First-principles data

a-InGaZnO4 obtained at a quenching rate of 270 K ps⁻¹, O atom (bonded to 1 In, 1 Ga and 2 Zn; 3.10 Å from the defect) at an O vacancy (charge 0; the missing O was bonded to 2 In and 2 Zn; nearest metals In at 1.4 Å, Zn at 2.0 Å, Zn at 2.0 Å, Zn at 3.3 Å and Ga at 3.3 Å) | LAK on r2SCAN geometries (remark: such values missed their lab check; a learned potential made the glass; the structure isn't a minimum in HSE06; includes a lasting rearrangement of the glass) | NQCC C_Q for ¹⁷O -1.98 MHz